{"compound": "a-InGaZnO₄ (low density, 4.75 g/cc)", "system": "O atom (bonded to 1 In and 2 Ga; 2.89 Å from the defect) at an O vacancy holding two H (charge +2; as one H on metal and a hydroxyl; the missing O was bonded to 1 In, 1 Ga and 1 Zn; nearest metals Ga at 1.8 Å, In at 2.1 Å, Zn at 2.6 Å, Ga at 3.1 Å and Zn at 3.8 Å)", "method": "DFT-r2SCAN", "remark": "such values missed their lab check; a learned potential made the glass", "¹⁷O C_Q [MHz]": 5.55, "quadrupolar asymmetry": 0.27}